Crystal & Space group & Functional & Resistivity temperature coefficient α at room temperature [% per K] & Electrical resistivity at 77 K [uOhm cm] & ρ_wire (8 nm, 300 K, best of three axes) [uOhm cm] & Current-weighted electron mean free path at room temperature [nm] & τ_Drude (300 K) [fs] & Electronic thermal conductivity κe at room temperature estimated using the Wiedemann-Franz law [W/(m K)] \\
\hline
molybdenum hemicarbide & Pnnm & r²SCAN & 0.40 & 2.7 & 22 & 3.7 & 6.0 & 33 \\